Calculated properties

## silicon (amorphous, hydrogenated, 10 at.% H, cell formula H12Si108), reaction Si-Si + HCl → Si-Cl + H-Si of one molecule with one Si-Si bond, at one 2.33 Å bond picked for a low transition state, with the attacked Si bonded to 4 Si, and the leaving Si to 4 Si at angles of 89°, 111° and 134° to the bond
r2SCAN on r2SCAN+rVV10 geometries results
remark: not checked against measurements; a learned potential made the glass; some cells of the glass have a lower form
energy of the molecular precursor state relative to the gas-phase molecule plus the empty glass: -0.11 eV

## organosilicate glass (SiCOH) with one methyl group to three Si (modelled as Si30C10O55H30), reaction Si-CH3 + HBr → Si-Br + CH4 of one molecule with one Si-CH3 bond, at one 1.84 Å bond picked for a low transition state, with the attacked Si bonded to 3 O and 1 C, and the leaving C to 3 H and 1 Si at angles of 111°, 111° and 111° to the bond
r2SCAN on r2SCAN+rVV10 geometries results
remark: not checked against measurements; the glass is a bond-switching model
energy of the molecular precursor state relative to the gas-phase molecule plus the empty glass: -0.15 eV